harmonic transition-state theory on r²SCAN+rVV10//rev-vdW-DF2 gives the reaction O2* → 2 O* on Si-terminated hexagonal MoSi2(10-11) (remark: the same calculation in rev-vdW-DF2 missed its lab check on barriers; a lower minimum than the products' lies just after the saddle; it probably has a faster way to split) a log₁₀(k_−1/s⁻¹), reverse step, per site with θ = 1 for each reacting adsorbate, T = 300 °C of -24.1. PBEsol on rescaled r²SCAN geometries predicts that a free-standing 0.63 nm thick (110) film of RhAl [Pm-3m] (3 atomic layers, 300 K, current along [001]) (remark: not checked against measurements) has a conductance per unit width in the ballistic limit of 6.87 G₀/nm, a Sharvin conductance per unit area of 0.844 ×10¹⁵ S/m², a ratio of ballistic conductance per cross-sectional area to that of the bulk of 1.75 and a conductivity relative to bulk at the same constant relaxation time of 1.34. ωB97M-V//ωB97X-D3(BJ) predicts that gaseous GaH(OtBu) (name: (tert-butoxo)hydridogallium) has a gallium 4p content of the orbital vacated by vertical electron removal of 32 %, a gallium 4s content of the orbital vacated by vertical electron removal of 28 %, a hydrogen 1s content of the orbital vacated by vertical electron removal of 15 %, an oxygen 2p content of the orbital vacated by vertical electron removal of 14 %, an ionized-orbital character not attributable to occupied free-atom shells (vertical ionization) of 7 % and an RMS radius of the vertically ionized orbital of 1.9 Å. RPBE//rev-vdW-DF2 predicts that Hf/N-terminated HfN(100) with adsorbed Hf(NH)Br₂ (remark: the same calculation in rev-vdW-DF2 missed its lab check) has a formation energy taking Hf(s), HBr(g), NH₃(g) and H₂(g) as the reference states of -4.65 eV. HISS gives interstitial H next to interstitial H in 4H-SiC [P63mc] (net spin 1 μB at charge -1 and 0 μB at charge -2) (remark: one charge is never the lowest (negative U); the pair isn't bound at some charges; such values missed their lab check) a vertical emission energy for radiative electron capture at charge state -1 of 0.94 eV, a vertical photoionisation energy for electron release from charge state -2 of 2.59 eV, a classical (Franck-Condon) emission energy for radiative hole capture at charge -2 of 1.09 eV and a vertical valence-band-to-defect transition energy, initial charge -1 of 2.74 eV. HSE06 + Boltzmann transport with a constant mean free path predicts that LuPtAs [P63/mmc] (r2SCAN structure) (remark: the same calculation in r2SCAN missed its lab check; so anisotropic that a polycrystal's value can lie far from the mean) has a 295 K ordinary Hall coeff. (low field, B along a, − for electrons, + for holes) of -7.49 ×10⁻¹⁰ m³/C, an ordinary Hall resistivity per unit field ρH/B at 295 K for weak B along c (negative for electron-like conduction) of 26.6 ×10⁻¹⁰ m³/C and a direction-averaged ordinary low-field Hall coefficient RH at 295 K (negative for electrons) of 3.87 ×10⁻¹⁰ m³/C. r²SCAN+rVV10 gives adsorbed H₂S on β-Si₃N₄(0001) with surface Si–H and NH densities of 6.0 and 6.0 nm⁻² (adsorbed without dissociation, 0.67/nm²) a q_ads (Bader, net) of 0.02 e and an adsorption-induced change in vacuum level, ΔE_vac of -0.12 eV. CCSD(T)//ωB97X-D3(BJ) gives the gas-phase dissociative electron attachment e⁻ + InMe3(NH3) → InMe3⁻ + NH3 (remark: not checked against measurements) a reaction threshold energy from thermochemistry at 0 K of 0.37 eV. harmonic transition-state theory on r²SCAN+rVV10//rev-vdW-DF2 gives AlClI₃* dissociation to AlClI₂* + I* on the NiAl(110) surface exposing both Al and Ni (remark: the same calculation in rev-vdW-DF2 missed its lab check on barriers; a pose with a barely broken bond is lower; the saddle has no imaginary mode on a rigid slab) a log₁₀(k_−1/s⁻¹), reverse step, per site with θ = 1 for each reacting adsorbate, T = 300 °C of 12.2. transition-state theory on optB88-vdW//r²SCAN+rVV10 predicts that HfCl4 adsorbed on a full inhibitor layer of 3-hexyne (bound by hexyne + H* → C6H11*; 2.7 per nm²), less one molecule per cell, on a-MoO₃ with 4.1 OH/nm² (Mo native oxide model) (lateral cell area: 1.46 nm²) (remark: not checked against measurements; one patch of a glass that a learned potential made; with estimated vibrations) has an Arrhenius activation energy of molecular desorption at 250 °C of 1.11 eV, a log10 of the rate coefficient for molecular desorption in s⁻¹ at 150 °C of 4.5, a log10 of the rate coefficient for molecular desorption in s⁻¹ at 250 °C of 7.1 and a log10 of the rate coefficient for molecular desorption in s⁻¹ at 350 °C of 8.8. r²SCAN (VASP) gives Ge-site Sb substitution at the I3 (T2) fault lying in the (0001) plane of hexagonal germanium [#194] (q = +1) a Q_Bader(Sb), site nearest the fault plane of 0.0 e, a distance from Sb on the site closest to the fault plane to its nearest Ge neighbor of 2.629 Å, an off-center displacement of Sb at the site closest to the fault plane of 0.00 Å, a net atomic charge of Sb from Bader analysis, far from the fault of 0.0 e, a distance from Sb to its nearest Ge neighbor in the bulk-like region far from the fault of 2.630 Å and an off-center displacement of Sb far from the fault of 0.01 Å. B3LYP-D4/C-PCM gives the third transition state in the aqueous cleavage of the Ge-H bond of GeH(SiH3)F-H (a cluster model of SiGe) by OH⁻ (3 further explicit waters, etchant at 1 mol/L, associative path; at this point: H transfer) a Ge(central)–H(leaving) bond length of 3.344 Å and an imaginary frequency (absolute value) of 1044 cm-1. GGA-PBEsol gives the band of the antisymmetric C-H stretch of CH3 bonded to Si (4 modes per cell) at the reacting site before the step O-H* + O-SiMe2(NMe2)* → (O)2SiMe2* + HNMe2 (earlier: SiMe2(NMe2)2 binds at O-H and loses NMe2 as HNMe2) on amorphous SiO₂ with a surface OH density of 4.1 nm⁻² (lateral cell size 1.5 nm²) (remark: one small patch, and a learned potential made the glass) an average length of the stretching bonds of 1.103 Å. r²SCAN+rVV10 predicts that the reaction [C4H9S]* + MoO2Cl2 → Cl* + [C4H9S]MoO2Cl at a full inhibitor layer of butanethiol (bound by BuSH + OH* → C4H9S* + H2O; 4.1 per nm²) on amorphous WO₃, OH coverage 4.1 nm⁻² (native WOx model) (lateral cell area: 1.46 nm²) (remark: not checked against measurements; one patch of a glass that a learned potential made) has a reaction energy with the products still adsorbed, referenced to the separated reactants of -0.47 eV. r²SCAN predicts that W substituting for Ir at the Σ5 (310)[001] symmetric tilt grain boundary in CsCl-type IrAl (substituting for Ir 2.1 Å from the boundary plane, one solute atom per 0.85 nm²) (remark: not checked against measurements) has an energy change on moving the solute from a substitutional site in bulk IrAl to the segregation site of 0.74 eV. scalar-relativistic r²SCAN gives an isolated neutral Ar–Te atom pair (lowest electronic state identified) a highest occupied molecular orbital (HOMO) energy at r = 0.25 Å of -1.19 eV, a highest occupied molecular orbital (HOMO) energy at r = 0.3 Å of -2.67 eV, a highest occupied molecular orbital (HOMO) energy at r = 0.35 Å of -3.19 eV, a highest occupied molecular orbital (HOMO) energy at r = 0.4 Å of -3.08 eV, a highest occupied molecular orbital (HOMO) energy at r = 0.45 Å of -3.14 eV and a highest occupied molecular orbital (HOMO) energy at r = 0.5 Å of -3.11 eV. HSE06-D3(BJ)//r²SCAN+rVV10 with a CCSD(T) cluster correction gives the etch step (*Si)2(*SiF)Si• + CH2F2(g) → (*Si)2(*SiF)SiF + CH2F(g) (the dangling bond taking F from CH2F2) on Si(100)-(2×1), with one F on each dimer atom (1.18 nm² cell) (remark: not checked against measurements) an adsorption energy E_ads before reaction (negative = exothermic) of -0.36 eV, a ΔE (separated reactants → separated products) of -0.51 eV, an E(adsorbed products) − E(separated reactants) of -0.82 eV and an energy required to desorb the volatile reaction product of 0.32 eV. r²SCAN predicts that wz-GaN with a cation-site Sc concentration of 41.7% (film orientation (0001), -3% biaxial strain, Ga₂₈Sc₂₀N₄₈ simulation cell, one quasi-random structure) (remark: the same calculation in r2SCAN+rVV10 missed its lab check) has a high-frequency dielectric constant perpendicular to the c axis of 5.74 and an εzz^∞ (z ∥ c) of 5.93. rev-vdW-DF2 on r²SCAN+rVV10 geometries predicts that one Pd atom on free-standing monolayer 1H-MoS2 with a 21.8° tilt boundary of pentagons and heptagons, with Mo-Mo bonds (remark: the same calculation in r2SCAN+rVV10 missed its lab check) has an E_sheet + E_free atom − E_sheet+atom at the most stable site of 3.65 eV, a transition-state energy for penetration relative to the free atom of -1.56 eV, an energy at the most stable site relative to an adatom on the pristine sheet of -1.30 eV and an energy at the through-sheet saddle point with respect to an adatom on the defect-free sheet of 0.79 eV. r²SCAN gives oxygen vacancy near the a-SiO₂/a-InGaZnO₄ interface (model 2) (2.3 Å deep in a-InGaZnO₄ from interface 1, bonded to 1 Ga, 1 In and 1 Zn, for EF at the valence band edge of a-InGaZnO₄ and O₂ molecules as the reservoir) (remark: one site in one model; the defect moves or rebonds away from this site; not converged with the cell's size; an unsure charge correction; a lower structure may be missing; not checked against measurements) an E^f (q = +2) of -0.44 eV. LDA gives wurtzite-type AlN (relaxed lattice, no epitaxial constraint) an open-circuit LA velocity along c, vL^D of 10.99 km s⁻¹. HSE06 on r²SCAN geometries gives an O atom (neighbours In at 2.15 Å (which has 6 O), In at 2.18 Å (5 O), In at 2.23 Å (4 O), In at 2.43 Å (5 O); 2.9 Å from the defect) at an O vacancy (charge +1; the missing O was bonded to 3 In; nearest metals In at 1.9 Å, In at 2.0 Å, In at 2.9 Å, In at 3.6 Å and In at 3.7 Å) in a-In₂O₃ (remark: not checked against measurements; a learned potential made the glass; it may ionize in a larger cell; this form is never the stable one in HSE06) a Fermi contact coupling A_iso of ¹⁷O of -49.4 MHz, a ¹⁷O hyperfine coupling Axx (smallest-magnitude principal value) of -40.5 MHz, a ¹⁷O hyperfine tensor eigenvalue of second-largest magnitude of -40.8 MHz and a ¹⁷O hyperfine principal value (largest in magnitude) of -67.0 MHz. r²SCAN gives a Sn vacancy defect complexed with a Sb dopant on a Sn site (VSn–SbSn) in rutile tin dioxide (charge -3, atom: Sb with 6 O at 1.89 to 2.07 Å, part of the defect) a QTAIM atomic charge of Sb in the ground state of 3.06 e. LDA gives perovskite SrTiO₃:Ca (4 Ca_Sr per 8 f.u.) (Pmm2 (No. 25), one unstressed SQS cell, pseudocubic setting with a ≤ b ≤ c) (remark: not checked against measurements; the perovskite cell's tilts and polarity may come from its cation order) an average bond angle at the anions bridging octahedra of 159.7 deg. B2GP-PLYP-D3(BJ)//ωB97X-D3(BJ) gives the gas-phase dissociative ionization e⁻ + AlMe2(OSiMe3) → AlMe2⁺ + OSiMe3 + 2 e⁻ (remark: not checked against measurements) a reaction threshold energy from thermochemistry at 0 K of 12.04 eV. scalar-relativistic PBE0 gives an isolated neutral C–Cl atom pair (CM-frame energies, classical scattering off the repulsive wall of the lowest electronic state found) (remark: not checked against measurements) a σMT(E = 100 eV) of 2.01 Å², a σMT(E = 300 eV) of 1.06 Å², a σMT(E = 1000 eV) of 0.423 Å² and a σMT(E = 3000 eV) of 0.161 Å². r²SCAN with semicore states predicts that an O atom (bonded to 2 Ga and 2 Zn at 1.96 to 2.07 Å) in low-density amorphous InGaZnO₄ (5.24 g/cm³) (defect-free, melt-quenched sample 6) (remark: such values missed their lab check; a learned potential made the glass) has a C_Q(¹⁷O) of 1.76 MHz. ωB97M-V/SMD//B3LYP-D4 predicts that the aqueous oxidation of the Si-Si bond of Si(SiH3)2(OH)-SiH3 (a cluster model of silicon) by HO2⁻ (no further explicit waters, etchant at 1 mol/L, multistep oxidation) (remark: this method missed its lab check; the change with temperature is unreliable; with so few waters the separated reactants lie too high, so the etchant seems too reactive) has a Gibbs energy of activation at 80 °C taken as the largest increase from the reactants or any preceding minimum of 39.2 kJ/mol and a per-bond log10 TST rate (rate in s⁻¹) for 1 M etchant at T = 80 °C of 7.1. r²SCAN+rVV10 gives the band of the bend of OH bonded to two Al (the higher in wavenumber of 2 such; 2 modes per cell) at the reacting site after the step O-H* + HfCl4 → O-HfCl3* + HCl on hydroxyl-covered (0001) face of alpha-Al₂O₃ with 15.3 bridged OH groups/nm² (lateral cell size 1.4 nm²) (remark: not checked against measurements; the product may have lower forms) an IR intensity per cell with the field normal to the surface of 37 km/mol. HSE06 + Boltzmann transport with a constant mean free path predicts that CsCl-type ZnLu (r2SCAN-relaxed structure) (remark: the same calculation in r2SCAN missed its lab check; the mean Hall coefficient's sign depends on the scattering that is assumed) has a normal Hall coefficient at 295 K (low field, negative for n-type conduction) of 1.14 ×10⁻¹⁰ m³/C. transition-state theory on optB88-vdW//r²SCAN+rVV10 predicts that the reaction O-H* + Ru(EtCp)2 → O-Ru(EtCp)* + EtCpH (Ru(EtCp)2 = bis(ethylcyclopentadienyl)ruthenium) at a full inhibitor layer of butanethiol (bound by BuSH + OH* → C4H9S* + H2O; 3.0 per nm²), less one molecule per cell, on hydroxylated (1̄11) surface of monoclinic ZrO₂, with 4.5 bridging OH groups per nm² (1.33 nm² surface unit cell, gas-phase pressure of 10 Pa) (remark: not checked against measurements; from a constrained structure, not a true saddle; with estimated vibrations) has an Arrhenius activation energy of the surface reaction starting from the adsorbed state at 250 °C of 2.42 eV, a log10 of the first-order rate constant for reaction of the adsorbed species, in s⁻¹, at 250 °C of -10.8 and a log10 γ (γ = reaction probability per collision) at 250 °C of -17.2. r²SCAN-D4//rev-vdW-DF2 predicts that solid Zr(C13H15)(C7H7) (C13H15 has SMILES CC(C)(C)[c-]1ccc2ccccc21, C7H7 has SMILES C1=CC=C[CH-]C=C1) (molecular crystal in the P21/c structure, primitive cell of 4 formula units) (remark: the same calculation in rev-vdW-DF2 missed its lab check on differences between like compounds) has a ΔE_sub (static, no vibrations) of 117.1 kJ/mol, a heat of sublimation at 298 K (approximated as static energy − 2RT) of 112.2 kJ/mol and a DFT-D4 dispersion term in the electronic sublimation energy of 73.2 kJ/mol.